Calculated properties

- Hf$_{4}$CN$_{3}$ [Cmmm, orthorhombic], -1.5% axial strain in the [100] direction: GGA-PBEsol electronic DOS in a window of about ±0.2 eV centered on the Fermi energy 0.247 states/eV per atom, strain energy per atom 3.838 meV per atom, uniaxial stress (tension positive) -6.882 GPa
- Pd2GeSi [P21/m], on the lattice of Ni2GeSi: GGA-PBE electronic DOS in a window of about ±0.2 eV centered on the Fermi energy 0.198 states/eV per atom
- ordered Ta$_{0.5}$Nb$_{0.5}$N [P3m1, trigonal]: GGA-PBE electronic DOS in a window of about ±0.2 eV centered on the Fermi energy 0.255 states/eV per atom, average Fermi velocity 3.321 10⁵ m/s
- CrMoN$_{2}$ [P$\bar{3}$m1, trigonal], -1% (10$\bar{1}$0) biaxial strain: GGA-PBEsol (remark: doubtful) electronic DOS in a window of about ±0.2 eV centered on the Fermi energy 0.658 states/eV per atom, average Fermi velocity 4.427 10⁵ m/s
- Ti$_{3}$S$_{2}$Se$_{4}$ [P$\bar{3}$m1, trigonal]: PBE+D3(BJ) electronic DOS in a window of about ±0.2 eV centered on the Fermi energy 0.294 states/eV per atom
- ordered Ta$_{0.5}$Nb$_{0.5}$Ru [P4/mmm, tetragonal]: LDA electronic DOS in a window of about ±0.2 eV centered on the Fermi energy 1.094 states/eV per atom, average Fermi velocity 4.584 10⁵ m/s
- WTa$_{2}$ [Fmmm, orthorhombic]: GGA-PBE electronic DOS in a window of about ±0.2 eV centered on the Fermi energy 0.907 states/eV per atom, average Fermi velocity 5.706 10⁵ m/s
- Cr [Im-3m]: WC electronic DOS in a window of about ±0.2 eV centered on the Fermi energy 0.684 states/eV per atom, average Fermi velocity 5.410 10⁵ m/s